monoclinic In3Ga2Al3As8 [Cm, No. 8], Ge atom occupying an Al lattice site (site 1 of 3), on 1 of 9 sublattice sites / hybrid DFT (HSE06) (remark: doubtful: it includes the strain energy of another functional's geometry) / substitution energy E_sub 2.13 eV
tetragonal ScZr2Al [P4/mmm, No. 123] / SevenNet-0 (machine-learned potential) (remark: doubtful: it relaxed to a cell whose proportions differ from the given one's by over 8%) / compression modulus 91 GPa
monoclinic Hg5SeTe4 [Cm, No. 8], Au atom occupying a Hg lattice site (site 5 of 5), on 1 of 15 sublattice sites / hybrid DFT (HSE06) / computed E_LUMO − E_HOMO 0.000 eV
tetragonal SrZn3Ga [I4mm, No. 107], Ge atom occupying a Ga lattice site, on 1 of 5 sublattice sites / GAM / substitution energy E_sub -0.01 eV
Ag2ClF2 [Fddd], Br substituting for Cl, 1 in 6 / SOGGA (remark: doubtful: it includes the strain energy of another functional's geometry) / substitution energy E_sub 0.08 eV
cubic platinum(II,IV) oxide (111) surface [Pm-3n, No. 223], t_film = 6.4 Å / HSE03 (remark: doubtful: it includes the strain energy of another functional's geometry) / surface energy σ 1.73 J m-2
orthorhombic copper(II) molybdate (110) surface [Cmcm, No. 63], t_film = 4.8 Å / DFT (r2SCAN) / computed band gap 1.09 eV
cubic Co11Si5 [Pm-3m, No. 221] / DFT-LDA / net magnetic moment μ 0.62 μ_B/atom
tetragonal Pt3Pd2 (110) surface [I4/mmm, No. 139], t_film = 7.8 Å / WC (remark: doubtful: it includes the strain energy of another functional's geometry) / surface energy σ 2.07 J m-2
MnP-type molybdenum monoarsenide / hybrid DFT (HSE06) / compression modulus 198 GPa
orthorhombic Pd7BiAs2 [Fmmm, No. 69] / MS-B86bl / V/N 16.8 Å³/atom
matlockite-type BaFI [P4/nmm, No. 129], H atom occupying a F lattice site, on 1 of 8 sublattice sites / DFT (r2SCAN) / cell length a 4.681 Å / cell length c 7.998 Å / average bond length at the dopant site (4 nearest neighbors) 2.714 Å / ΔV/V (per-atom volumes) -0.035 %